| Formula | Symmetry | System | Method | Remark | Average relaxation-induced bond strain with respect to the ideal as-cut geometry [%] | Maximum wire width measured from nucleus to nucleus [Å] |
|---|---|---|---|---|---|---|
| Al3Zr | I4/mmm, no. 139 | free-standing wire, 0.81 nm across and running along [100],, D023 structure, 12 atoms per repeat, as Al9Zr3 | r²SCAN | magnetic here, unlike the bulk, perhaps spuriously | -2.2 | 6.4 |
| Ni2Si | Pnma, no. 62 | free-standing wire, 1.05 nm across and running along [010],, 30 atoms per repeat, as Ni20Si10 | r²SCAN | magnetic here, unlike the bulk, perhaps spuriously | -1.4 | 9.9 |
| Mo3Al | Pm-3n | free-standing 0.56 nm diameter [100] nanowire, 8 atoms per repeat, as Al2Mo6 | r²SCAN | - | -4.4 | 4.3 |
| HfN | Fm-3m, no. 225 | free-standing wire, 0.43 nm across and running along [111],, 10 atoms per repeat, as Hf5N5 | r²SCAN | magnetic here, unlike the bulk, perhaps spuriously; not relaxed again in its lowest spin state | -9.9 | 3.4 |
| CoSi | P2_13, no. 198 | free-standing wire, 1.32 nm across and running along [111],, 98 atoms per repeat, as Co49Si49 | r²SCAN | magnetic here, unlike the bulk, perhaps spuriously | -0.5 | 12.2 |
| TaSi2 | P6222 | free-standing 0.87 nm diameter [0001] nanowire, 27 atoms per repeat, as Ta9Si18 | r²SCAN | partly reconstructed from the ideal cut; magnetic here, unlike the bulk, perhaps spuriously | -0.3 | 8.0 |